Simulation summary

According to AM05, Ni3Sn2Sb2 (space group C2/m) (+2.25% shear strain between [010] and [100]) has a density of states within about 0.2 eV of the Fermi level of 0.433 states/eV per atom.
At the DFT (PBE) level, AgNi$_2$Al (space group #156) (-2.4% biaxial strain parallel to (10$\bar{1}$0)) shows a density of states within about 0.2 eV of the Fermi level of 0.947 states/eV per atom, a mean Fermi velocity of 2.565 10⁵ m/s, a spin polarisation near the Fermi level of -33.90 %, a largest spin moment on one atom of 0.309 μB, an energy relative to the unstrained cell of 10.85 meV/atom and a mean in-plane stress, positive in tension of -5.329 GPa.
According to r2SCAN meta-GGA, Ti$_2$VCN$_2$ (space group #44) has a density of states within about 0.2 eV of the Fermi level of 0.440 states/eV per atom.
According to DFT-LDA, NaS (space group Fm-3m) (at 6 GPa) has a density of states within about 0.2 eV of the Fermi level of 1.405 states/eV per atom, a mean Fermi velocity of 2.669 10⁵ m/s and an enthalpy relative to the P63/mmc structure of 537.0 meV/atom.